Simulation summary

HSE06 on r2SCAN geometries gives a Ga atom (with a share of the trapped electrons; neighbours O at 1.88, 1.94 and 1.97 Å; nearest metal Zn at 2.44 Å; 1.76 Å from the defect) at an O vacancy (charge 0; the missing O was bonded to 1 In, 1 Ga and 2 Zn; nearest metals Zn at 1.7 Å, Ga at 1.8 Å, Zn at 2.3 Å, In at 2.4 Å and Zn at 2.9 Å) in amorphous InGaZnO4 generated with a cooling rate of 3 K/ps (remark: such values missed their lab check; a learned potential made the glass; the sign means little, as η is near 1) a ⁷¹Ga C_Q of 29.2 MHz and an electric-field-gradient (EFG) asymmetry η of 0.96.